| Formula | Space group | Method | Result |
|---|---|---|---|
| monoclinic NaTiVCl₆ | C2/c, #15 | r2SCAN+U | spin splitting between the valence band edges 2.25 eV; width of the fully spin-polarized energy window above the CBM 0.66 eV |
| tetragonal Ti₂Co₂Ir₂ZnIn | P-4m2, #115 | r2SCAN | bare intraband plasma frequency ħω_p 3.67 eV; lowest principal unscreened plasma frequency 3.53 eV; lowest plasmon frequency 14.81 eV; solar absorptivity of the opaque material 48 %; light transmittance τv of a 10 nm layer 17 %; bandwidth of hyperbolic dispersion 0.00 eV |
| monoclinic LiAg₃Ir₂O₆ | C2/m, #12 | r2SCAN | interband part of Im ε(ω) at a photon energy of 0.5 eV 20; interband part of Im ε(ω) at a photon energy of 0.75 eV 9.4; interband part of Im ε(ω) at a photon energy of 1 eV 4.4; interband part of Im ε(ω) at a photon energy of 1.25 eV 1.5; interband part of Im ε(ω) at a photon energy of 1.5 eV 1.1; interband part of Im ε(ω) at a photon energy of 2 eV 4.5 |
| monoclinic Ba₃BiSb | P2₁/c, #14 | r2SCAN+rVV10 | E_f -1.20 eV per atom |
| cubic Mg₂PdAu | Fm-3m, #225 | r2SCAN | Bader volume averaged over Mg sites 5.6 Å3; Bader volume averaged over Pd sites 25.4 Å3; Bader volume averaged over Au sites 29.7 Å3 |
| orthorhombic LiBaTl₄ | Cmcm, #63 | r2SCAN | bare intraband plasma frequency ħω_p 4.24 eV; lowest principal unscreened plasma frequency 3.76 eV; lowest plasmon frequency 9.78 eV; −Re(ε)/Im(ε) at a wavelength of 633 nm 1.1; solar absorptivity of the opaque material 26 %; light transmittance τv of a 10 nm layer 29 % |
| SrNiSnAs | Cmcm | r2SCAN | volume-normalized absorption cross section of a small nanosphere in water (400–700 nm) 20 μm²/μm³; volume-normalized absorption cross section of a small nanosphere in water (700–1350 nm) 8.0 μm²/μm³ |
| CeTcH4 | Ama2 | r2SCAN shifted to the HSE06 gap | zero-frequency electronic refractive index 2.98; ε_inf 8.87; refractive index n (λ = 589 nm) 3.74; birefringence in the long-wavelength limit 0.132; 589 nm birefringence 0.609; photon energy at which the direct absorption coefficient reaches 1 μm⁻¹ 2.11 eV |
| orthorhombic Zr₃TlS | Cmcm, #63 | r2SCAN | unscreened plasma frequency 3.09 eV; rms band velocity at the Fermi level 3.50 ×10⁵ m/s; resistivity–mean free path product (ρλ) 18.9 ×10⁻¹⁶ Ω m²; ωp,min 2.36 eV; largest principal plasma frequency 4.08 eV; resistivity–mean free path product along the best axis 11.7 ×10⁻¹⁶ Ω m² |
| monoclinic C₈H₁₁N₃O₄ | P2₁, #4 | r2SCAN+rVV10 | 44 component of the elastic stiffness tensor in Voigt notation 6.8 GPa; 55 component of the elastic stiffness tensor in Voigt notation 4.2 GPa; 66 component of the elastic stiffness tensor in Voigt notation 31.3 GPa; 15 component of the elastic stiffness tensor in Voigt notation 0.7 GPa; 25 component of the elastic stiffness tensor in Voigt notation 1.8 GPa; 35 component of the elastic stiffness tensor in Voigt notation -1.4 GPa |
| tetragonal ZrTiZnGa | I-4m2, #119 | r2SCAN | total magnetic moment per atom 0.00 Bohr magnetons per atom |
| tetragonal BaPd₂F₁₁ | I4/mcm, #140 | r2SCAN | Bader volume averaged over Ba sites 24.7 Å3; Bader volume averaged over Pd sites 10.0 Å3; Bader volume averaged over F sites 15.0 Å3 |
| NaAgCdS2 | P3m1 | r2SCAN | splitting of the top two valence bands 0.00 eV |
| trigonal BaNi₆B₄ | P-3m1, #164 | r2SCAN | electronic density of states at the Fermi level N(EF) 0.51 per eV per atom |
| Ba2Mg3 | Fdd2 | r2SCAN | 11 component of the elastic stiffness tensor in Voigt notation 27.4 GPa; 12 component of the elastic stiffness tensor in Voigt notation 14.4 GPa; 13 component of the elastic stiffness tensor in Voigt notation 10.3 GPa; 22 component of the elastic stiffness tensor in Voigt notation 28.9 GPa; 23 component of the elastic stiffness tensor in Voigt notation 14.3 GPa; 33 component of the elastic stiffness tensor in Voigt notation 29.6 GPa |
| tetragonal Mn₂TiAl | P4/mmm, #123 | r2SCAN | bare intraband plasma frequency ħω_p 3.00 eV; lowest principal unscreened plasma frequency 0.21 eV; lowest plasmon frequency 16.86 eV; solar absorptivity of the opaque material 47 %; light transmittance τv of a 10 nm layer 23 %; bandwidth of hyperbolic dispersion 0.10 eV |
| tetragonal CsRb₂PdCl₅ | P4/mbm, #127 | r2SCAN+rVV10 | formation energy relative to the convex hull 0.0 meV/atom; crystal binding energy relative to isolated atoms 3.32 eV per atom; density 3.53 g cm⁻³ |
| rhombohedral AlSiTe | R-3m, #166 | r2SCAN+rVV10 | electron effective mass for density of states calculations 2.2 m_e; Nc at room temperature 8.4e+19 cm^-3; energy difference between the first and second conduction bands 0.04 eV; hole effective mass 0.38 m_e; hole DOS mass mdh 0.59 m_e; effective DOS Nv (T = 300 K) 1.2e+19 cm^-3 |
| rhombohedral Sc₄Co₂RuSn | R-3m, #166 | r2SCAN | Bader volume averaged over Sc sites 11.1 Å3; Bader volume averaged over Co sites 20.5 Å3; Bader volume averaged over Ru sites 27.1 Å3; Bader volume averaged over Sn sites 29.9 Å3 |
| monoclinic AsOF | Cc, #9 | r2SCAN+rVV10 shifted to the HSE06 gap | real part of the refractive index at 589 nm with the electric field 7° off the a axis 1.74; index of refraction for b-polarized light (589 nm) 1.74; refractive index at 589 nm nearly normal to the ab plane 1.85 |
| rhombohedral Ca₃Mg₇Cu₂ | R-3m, #166 | r2SCAN | interband part of Im ε(ω) at a photon energy of 0.5 eV 92; interband part of Im ε(ω) at a photon energy of 0.75 eV 49; interband part of Im ε(ω) at a photon energy of 1 eV 35; interband part of Im ε(ω) at a photon energy of 1.25 eV 18; interband part of Im ε(ω) at a photon energy of 1.5 eV 9.5; interband part of Im ε(ω) at a photon energy of 2 eV 5.7 |
| monoclinic MgCoMn₃O₈ | C2/m, #12 | r2SCAN+U | site-projected magnetic moment of Co -1.80 Bohr magnetons |
| monoclinic MnCrNbTe₄ | Cm, #8 | r2SCAN | ρ × λ (worst axis) 305 ×10⁻¹⁶ Ω m² |
| monoclinic Y₂Sc₃Se₆ | C2/m, #12 | r2SCAN | ε1 at 633 nm 1.2; optical dielectric constant (imaginary part, 633 nm) 1.7 |